RuNi2AgAl4 (P4/mmm) / DFT-PBEsol / bulk resistivity at room temperature 16.0 uOhm cm
TaCu$_{3}$ (P4/mmm) / DFT-PBEsol / bulk resistivity at room temperature 17.4 uOhm cm
W$_{3}$VC$_{4}$ (Amm2) / DFT-PBEsol / bulk resistivity at room temperature 21.2 uOhm cm
LaYGa2 (Amm2) / DFT-PBEsol / bulk resistivity at room temperature 82.9 uOhm cm
ZrPt$_{5}$Sb (P4/mmm) / DFT-r2SCAN / bulk resistivity at room temperature 44.0 uOhm cm
Y$_{2}$TeSe (P4mm), on the lattice of In2TeSe / DFT-PBEsol / bulk resistivity at room temperature 67.3 uOhm cm
Zr$_{6}$PtSi$_{2}$ (P$\bar{6}$2m) / DFT-PBEsol / bulk resistivity at room temperature 65.9 uOhm cm
Nb2GaC MAX phase (P63/mmc) / DFT-PBEsol / bulk resistivity at room temperature 20.9 uOhm cm
TiMo2AlC2 (P63/mmc) / DFT-r2SCAN / bulk resistivity at room temperature 54.8 uOhm cm
ZrMo2Si6 (C222) / DFT-r2SCAN (remark: doubtful) / bulk resistivity at room temperature 66.5 uOhm cm
Ba$_{2}$AlAu (P3m1) / DFT-PBEsol / bulk resistivity at room temperature 168.6 uOhm cm
Ba2CuZnSn2 (P-6m2) / DFT-PBEsol / bulk resistivity at room temperature 36.4 uOhm cm
Zr$_{2}$GaSb$_{3}$ (P$\bar{4}$m2) / DFT-r2SCAN / bulk resistivity at room temperature 31.4 uOhm cm
Ru$_{2}$AuAl$_{3}$ (P4/mmm) / DFT-PBEsol / bulk resistivity at room temperature 6.7 uOhm cm
VIr$_{3}$ (P6$_{3}$/mmc) / DFT-PBEsol / bulk resistivity at room temperature 11.6 uOhm cm
AuPd$_{3}$ (I4/mmm), on the lattice of AuCu3 / DFT-PBEsol / bulk resistivity at room temperature 5.0 uOhm cm
CaMgPd2Si2 (P-3m1) / DFT-r2SCAN / bulk resistivity at room temperature 17.6 uOhm cm
AlSc$_{2}$In (Pmmm) / DFT-PBEsol (remark: doubtful) / bulk resistivity at room temperature 27.6 uOhm cm
Ta$_{2}$IrCo$_{5}$ (Amm2) / DFT-PBEsol / bulk resistivity at room temperature 13.8 uOhm cm
Ta3NbW4 (P4/mmm) / DFT-r2SCAN / bulk resistivity at room temperature 7.2 uOhm cm
Pt$_{2}$ZnCu$_{5}$ (I4/mmm) / DFT-PBEsol / bulk resistivity at room temperature 3.6 uOhm cm
Y4Pt3Pd (P4/mmm) / DFT-PBEsol / bulk resistivity at room temperature 12.4 uOhm cm
Ti$_{2}$AgAl$_{3}$ (P3m1) / DFT-r2SCAN / bulk resistivity at room temperature 51.6 uOhm cm
tetragonal BaPdAlSi₂ (barium palladium aluminum silicide) (#119) / DFT-r2SCAN / bulk resistivity at room temperature 35.4 uOhm cm